Calculated properties

Nb5Se2 (space group I4/mmm), nanosheet, 1 layer / DFT-LDA / work function 4.32 eV
MnAu6Cd2 (space group C2/m) / HSE06 hybrid DFT (remark: not the ground state) / calculated band gap 0.00 eV
CoOsF6 (space group R-3), Au substituting for Co, 1 in 4 / r²SCAN+rVV10 / net spin moment of the cell 18 μB / largest spin moment on one atom 2.720 μB
MgY2CoO6 (space group R-3) / r²SCAN-L / largest spin moment on one atom 0.781 μB